Computed values

Crystal; Space group; Theory; Result
SrPd4Si12 (strontium palladium silicide); #204; r2SCAN meta-GGA; "field gradient Vzz (Sr) 0.00 ×10²¹ V/m²; field gradient Vzz (Pd) 1.23 ×10²¹ V/m²; field gradient's asymmetry (Pd) 0.00; quadrupole coupling size (Pd) 19.6 MHz; highest NQR line (Pd) 5.88 MHz; field gradient Vzz (Si) -2.42 ×10²¹ V/m²"
Sr-Pd-Ga-Bi compound Sr2Pd4Ga3Bi; #115; r2SCAN meta-GGA; "field gradient Vzz (Sr) -1.65 ×10²¹ V/m²; field gradient's asymmetry (Sr) 0.79; quadrupole coupling size (Sr) 12.2 MHz; highest NQR line (Sr) 1.92 MHz; field gradient Vzz (Bi) -36.8 ×10²¹ V/m²; field gradient's asymmetry (Bi) 0.00"
Ca2Pt4ZnSi3 (calcium platinum zinc silicide); #115; r2SCAN meta-GGA; "field gradient Vzz (Ca) 1.09 ×10²¹ V/m²; field gradient's asymmetry (Ca) 0.33; quadrupole coupling size (Ca) 1.07 MHz; highest NQR line (Ca) 0.227 MHz; field gradient Vzz (Zn) 2.47 ×10²¹ V/m²; field gradient's asymmetry (Zn) 0.00"
Y2MgZr3N6 (yttrium magnesium zirconium nitride); #12; r2SCAN meta-GGA; "field gradient Vzz (Y) -2.21 ×10²¹ V/m²; field gradient's asymmetry (Y) 0.30; field gradient Vzz (Mg) -0.24 ×10²¹ V/m²; field gradient's asymmetry (Mg) 0.26; quadrupole coupling size (Mg) 1.17 MHz; highest NQR line (Mg) 0.345 MHz"